Simulation summary

compound & symmetry & case & theory & remark & result \\
\hline
ZnO & - & Ta$_{\mathrm{Zn}}$, charge +3, atom: O with 1 Ta at 1.90 Å and 3 Zn at 2.08 to 2.21 Å, 1.9 Å from the defect & HSE06 ΔSCF on r²SCAN geometries & such values missed their lab check & O 1s core-electron binding energy shift (ΔCEBE) relative to the pristine lattice 2.29 eV \\
cation-substituted wurtzite AlN with 25 Mg and 25 Zr atoms per 100 cation sites and the dopants filling whole columns normal to the basal plane & - & Al$_{24}$Mg$_{12}$Zr$_{12}$N$_{48}$ supercell, cell shape and volume relaxed to zero stress & PBEsol & not checked against measurements & a-axis lattice constant 3.340 Å; lattice constant c 4.960 Å \\
amorphous In-Ga-Zn-O (In:Ga:Zn = 4:1:1) & - & O atom (bonded to 4 In; 1.81 Å from the defect) at an O vacancy holding one H (charge -1; as H on metal; the missing O was bonded to 4 In; nearest metals Ga at 1.7 Å, In at 1.7 Å, In at 1.8 Å, In at 3.2 Å and Zn at 3.6 Å) & LAK on r²SCAN geometries & such values missed their lab check; a learned potential made the glass; it may ionize in a larger cell; metals trap two of the electrons, and in HSE06 such forms are almost never as stable as charge +1 & ¹⁷O quadrupolar coupling constant C_Q -2.80 MHz \\
Al$_{3}$Zr & I4/mmm & Ru$_{\mathrm{Al}}$, Wyckoff position 4c (Al), D0_23 phase & r²SCAN + defect scattering theory & not checked against measurements & Δρ$_{0}$,avg/c in the dilute limit 49.2 μΩ cm per at.%; specific residual resistivity along the a axis (dilute limit) 33.8 μΩ cm per at.%; specific residual resistivity along the c axis (dilute limit) 80.1 μΩ cm per at.% \\
amorphous In-Ga-O with In:Ga = 1:1 & - & In atom (bonded to 6 O at 2.11 to 2.28 Å), defect-free, melt-quenched sample 3 & LAK on r²SCAN geometries & such values missed their lab check, which had only other elements; a learned potential made the glass & QCC C_Q for In-115 73 MHz \\
the reaction Hf(N(CH3)2)2(NH)* → Hf(HN(CH3)2)(N(CH3)2)N* on Hf/N-terminated HfN(100) & - & - & rev-vdW-DF2 & this method missed its lab check; the program warned about an electronic state & E$_{a}$ from the adsorbed reactant 1.86 eV \\
loss of one F atom from adsorbed SiF$_{4}$ to the surface, forming SiF$_{3}$* and F*, on Si-terminated MoSi$_{2}$(112) in the tetragonal phase & - & - & RPBE//rev-vdW-DF2 & DFT didn't follow the whole path & E$_{a}$ from the adsorbed reactant 1.16 eV; apparent activation barrier, referenced to the gas-phase reactant 1.23 eV \\
a-InGaZnO$_{4}$ (cooling rate 270 K/ps) & - & O atom (bonded to 1 In and 2 Ga; 3.11 Å from the defect) at interstitial H (charge -1; as a hydroxyl; nearest metals Ga at 2.5 Å, Ga at 2.6 Å, Zn at 2.6 Å, In at 2.7 Å and Ga at 2.8 Å) & HSE06 on r²SCAN geometries & such values missed their lab check; a learned potential made the glass; it may ionize in a larger cell; metals trap two of the electrons, and in HSE06 such forms are almost never as stable as charge +1; includes a lasting rearrangement of the glass & ¹⁷O quadrupolar coupling constant C_Q 4.80 MHz \\
the second transition state in the aqueous cleavage of the Si-O bond of SiF2-O in the ring SiF2O(SiH2O)4 (a cluster model of SiO2) by OH⁻ & - & 3 further explicit waters, etchant at 1 mol/L, associative path; at this point: Si-O breaks & ωB97M-V/SMD//B3LYP-D4 & - & Wiberg bond index (WBI) for the Si-O bond to the departing group 0.09; q$_{IAO}$(central Si) 2.02 e; IAO partial charge of the leaving oxygen atom -1.04 e \\
Al(CH$_{3}$)$_{2}$Cl + ScBr$_{3}$ → Al(CH$_{3}$)$_{2}$BrCl + ScBr$_{2}$ reaction with all species adsorbed on Al/Sc-terminated Al$_{3}$Sc(111) & - & - & optB88-vdW//rev-vdW-DF2 & this method puts whole depositions too far uphill & energy of reaction with all species adsorbed separately 1.06 eV \\
beta-Ga$_{2}$O$_{3}$ & C2/m & N$_{\mathrm{O}}$–N$_{\mathrm{O}}$ complex, most stable configuration of each charge state & HSE06 & its two charges lie on unlike sites or axes; not checked against measurements & (+2/0) charge transition level above the VBM 1.88 eV; pressure derivative of the (+2/0) level position above the valence-band maximum -11 meV/GPa; pressure dependence of the (+2/0) level depth below E$_{C}$, d(E$_{C}$ − E$_{T}$)/dP 57 meV/GPa \\
w-GaN with Ca at 12.5% of the metal sites and charge-balancing vacancies at 4.17% of the N sites & - & zero stress, one Ga$_{42}$Ca$_{6}$N$_{46}$ special quasirandom structure (SQS) & HSE06 & not checked against measurements & a-axis lattice constant 3.262 Å; lattice constant c 5.217 Å \\